full-Heusler LiIrGa₂, neutral Ga antisite on the Ir site, 32-atom cell / r²SCAN / mean outward NN displacement Δr around the defect: 0.077 Å / max. displacement of host atoms: 0.077 Å
B2 Ba2 Ca1 Pt7 [C2/m, No. 12], neutral Pt antisite on the Ba site, 36-atom cell / r²SCAN / mean outward NN displacement Δr around the defect: -0.053 Å / max. displacement of host atoms: 0.371 Å
Ba3Au2Zn2As4 [P-3m1], neutral As vacancy (3-fold site), 33-atom cell / r²SCAN / mean outward NN displacement Δr around the defect: -0.115 Å / max. displacement of host atoms: 0.115 Å
Ga7 In1 P6 Sb2 [Pm, No. 6], neutral P vacancy defect (site 3 of 6), 32-atom cell / r²SCAN / mean outward NN displacement Δr around the defect: -0.154 Å / max. displacement of host atoms: 0.988 Å
CaTi2IrO8 [Cmmm], neutral Ir-on-Ti antisite, 24-atom cell / r²SCAN / mean outward NN displacement Δr around the defect: -0.023 Å / max. displacement of host atoms: 0.069 Å
CdGa4O7 [C2/c], neutral Ga vacancy (site 2 of 2), 24-atom cell / HSE / mean outward NN displacement Δr around the defect: 0.212 Å / max. displacement of host atoms: 0.535 Å
Ir1 Sc1 Ti1 [P31m, No. 157], neutral Ir vacancy defect (9-fold site), 27-atom cell / r²SCAN / mean outward NN displacement Δr around the defect: 0.038 Å / max. displacement of host atoms: 0.154 Å
Au3 In1 Ni3 Sn5 [P3m1, No. 156], neutral Ni vacancy defect (site 2 of 3), 36-atom cell / r²SCAN / mean outward NN displacement Δr around the defect: -0.029 Å / max. displacement of host atoms: 0.052 Å